First-principles data

[r2SCAN-D4//ωB97X-D3(BJ)] F-loss channel forming ZnBr⁻ in DEA to gaseous ZnFBr (remark: not checked against measurements): thermochemical threshold at 0 K = 2.96 eV
[ωB97M-V//ωB97X-D3(BJ)] F⁻ + WF4(OH)⁺ ion-pair channel of gas-phase WF5(OH) under electron impact (remark: not checked against measurements): thermochemical threshold at 0 K = 9.95 eV
[ωB97M-V//ωB97X-D3(BJ)] gas-phase negative ion formation via e⁻ + Hf(SiCl3)Cl3 → Hf(SiCl3)Cl2 + Cl⁻ (remark: not checked against measurements): thermochemical threshold at 0 K = 1.85 eV
[B2GP-PLYP-D3(BJ)//ωB97X-D3(BJ)] gas-phase electron-impact dissociative ionization SiS + e⁻ → S⁺ + Si + 2e⁻ (remark: not checked against measurements): thermochemical threshold at 0 K = 16.45 eV
[r2SCAN-D4//ωB97X-D3(BJ)] process HONO(g) + e⁻ → N(OH)(g) + O⁺(g) + 2e⁻, parent molecule: nitrous acid: thermochemical threshold at 0 K = 19.09 eV
[PBE0-D3(BJ)//ωB97X-D3(BJ)] the gas-phase ion-pair formation e⁻ + Zr(SiH3)(OMe)3 → Zr(OMe)3⁺ + SiH3⁻ + e⁻ (remark: not checked against measurements): thermochemical threshold at 0 K = 7.16 eV
[B2GP-PLYP-D3(BJ)//ωB97X-D3(BJ)] formation of the OH⁺ fragment ion via e⁻ + Ba(OH) → Ba + OH⁺ + 2e⁻ in the gas phase (remark: not checked against measurements): thermochemical threshold at 0 K = 17.39 eV
[ωB97M-V//ωB97X-D3(BJ)] Br⁻ + VO⁺ ion-pair channel of gas-phase VOBr under electron impact (remark: not checked against measurements): thermochemical threshold at 0 K = 7.81 eV